Within rev-vdW-DF2, Re_3 on H-terminated Si(100)-(2×1), one H per dimer atom (lowest-energy configuration found, surface reaction allowed) (remark: the same calculation in r2SCAN+rVV10 missed its lab check; may include a change of the surface itself; an atom lies within the surface; it reacts with the surface, and a lower structure may well be missing) is found to have an E_form per atom (vs. bulk metal) of 2.31 eV and an Eb = (E_slab + n E_atom − E_cluster/slab)/n of 5.77 eV.
a 5-atom Ni cluster on β-Si3N4(10-10) with 4.5 NH2 and 4.5 NH per nm² (lowest form found, unreacted with the surface) was studied in r2SCAN+rVV10 (remark: this method missed its lab check; an atom lies within the surface; rests on an intact structure that is metastable against reacting with the surface), where its E_form per atom (vs. bulk metal) equals 1.85 eV, its Eb = (E_slab + n E_atom − E_cluster/slab)/n equals 3.00 eV and its energy required to break up into separate 3- and 2-atom clusters on the surface equals 2.27 eV.
Co3 cluster adsorbed on the clean (001) surface of monoclinic WO3 (lowest-energy geometry found, no chemical reaction with the support) was studied in r2SCAN+rVV10 (remark: this method missed its lab check; may include a change of the surface itself; the reference is hcp Co, though this method puts fcc lower), where its E_form per atom (vs. bulk metal) equals 1.21 eV.